When rhombohedral RuPt2Al4(11-20) (R-3m, rhombohedral) (10.5 Å slab) is calculated with PBEsol, the WF is 4.90 eV. When the (100) surface of Y3CBi (P4/mbm) (3.4 Å film) is calculated with r2SCAN, the WF is 2.74 eV. We ran HSE06 on trigonal La2PdAl6(10-10) (P-3m1, trigonal) (10.5 Å slab) and found that its WF is 3.02 eV. When tetragonal HfZrCSi(110) (P4/mmm, tetragonal) (12.5 Å slab) is calculated with r2SCAN, the WF is 4.64 eV. We ran PBEsol on orthorhombic Ta2NbAsP2(110) (Amm2, orthorhombic) (9.5 Å slab) and found that its WF is 4.47 eV. We ran HSE06 on trigonal AuSnBi(11-20) (P3m1, trigonal) (6.3 Å slab) and found that its WF is 4.36 eV. When tetragonal Rh2CuAl3(110) (P4/mmm, tetragonal) (8.3 Å slab) is calculated with vdW-DF-cx, the WF is 4.64 eV. When cubic PdHg(001) (P2_13, cubic) (13.0 Å slab) is calculated with BLYP, the WF is 3.62 eV. When rhombohedral Mg3VRh4(10-10) (R-3m, rhombohedral) (3.7 Å slab) is calculated with r2SCAN, the WF is 3.94 eV. When tetragonal Sc4RuCo(100) (I422, tetragonal) (15.6 Å slab) is calculated with HSE06, the WF is 2.45 eV. When orthorhombic CrMn2C(110) (Cmcm, orthorhombic) (7.6 Å slab) is calculated with PBEsol (remark: doubtful), the WF is 4.26 eV. When a (11-20)-oriented slab of Y2PtTe (thickness: approx. 10 Å, indexing: ordered cell, substitution: Pd for outermost Pt) is calculated with HSEsol+SOC, the WF is 3.37 eV. When tetragonal Mn2CoZn(110) (P4mm, tetragonal) (6.0 Å slab) is calculated with PBEsol, the WF is 4.83 eV. We ran vdW-DF-cx on tetragonal BaPdSn3(100) (I4mm, tetragonal) (4.9 Å slab) and found that its WF is 3.51 eV. We ran MVS on rhombohedral CaCu3(11-20) (R-3m, rhombohedral) (4.1 Å slab) and found that its WF is 3.86 eV. We ran PBEsol on monoclinic CuIn2Sb2(001) (P2_1/c, monoclinic) (11.2 Å slab) and found that its WF is 3.94 eV.